At the LAK level, Ti2Nb3VN6 [P3m1] shows an average DOS within approximately ±0.4 eV of the Fermi level of 0.478 states/eV per atom.
According to DFT-r2SCAN, MnAgAl<sub>2</sub> [P4/mmm, #123] has an average DOS within approximately ±0.2 eV of the Fermi level of 0.361 states/eV per atom, an average v<sub>F</sub> of 6.027 10⁵ m/s, a spin polarization near the Fermi level of 3.87 % and a maximum site-projected spin moment of 2.834 μ_B.
According to PBE+D3, tetragonal potassium hexabromostannate(IV) (-2.4% equibiaxial strain in (001)) has an E<sub>strained</sub> − E<sub>unstrained</sub> of 2.354 meV atom⁻¹ and an average in-plane stress (σ<sub>xx</sub> + σ<sub>yy</sub>)/2 (tensile > 0) of -0.488 GPa.
At the DFT-PBE level, LaRh<sub>3</sub> [R-3m, #166] (external pressure of 12 GPa) shows an average DOS within approximately ±0.4 eV of the Fermi level of 0.894 states/eV per atom.
According to DFT-r2SCAN, KCeIrO<sub>4</sub> [I4mm, #107] has a total magnetic moment per atom of 0.02 μB/atom.
According to optB88-vdW, PtPbSeTe [P4/mmm, #123] has a volume of 26.1 Å3/atom.
At the DFT (LDA) level, In<sub>2</sub>GaAlSe<sub>6</sub> [P-6m2, #187] shows a volume of 23.8 Å3/atom.
At the DFT-r2SCAN level, PtSi [Pmmn] (on the lattice of NiSi) shows a compression modulus of 586 GPa.